Computed values

| compound | space group | system | theory | remark | surface energy [J/m2] |
|---|---|---|---|---|---|
| Sn2SbSe4 | Fdd2 | (100) surface, 3.5 Å film | GGA-PBEsol | - | 0.31 |
| AgZnInSe<sub>3</sub> | Cm, No. 8 | (010) surface, 4.1 Å thick layer | GGA-PBEsol | - | 0.29 |
| SrSb2 | P21/m | (010) surface, 10.8 Å film | GGA-PBEsol | - | 0.66 |
| V<sub>3</sub>CoNi<sub>2</sub> | P4/mmm, No. 123 | (110) surface, 3.5 Å thick layer | GGA-PBEsol | - | 2.92 |
| Nb<sub>3</sub>Si<sub>2</sub> | P4/mbm, No. 127 | (100) surface, 10.1 Å thick layer | r²SCAN | - | 2.59 |
| anti-PbCl2-type rubidium telluride | - | (001) surface, 10.9 Å thick layer | r²SCAN | - | 0.21 |
| Mg<sub>2</sub>Rh<sub>3</sub>In | P4/mmm, No. 123 | (110) surface, 8.9 Å thick layer | SCAN+rVV10 | doubtful: it includes the strain energy of another functional's geometry | 1.84 |
| FrRbCu<sub>2</sub>Te<sub>2</sub> | Cm, No. 8 | (010) surface, 6.5 Å thick layer | HSE06 | - | 0.28 |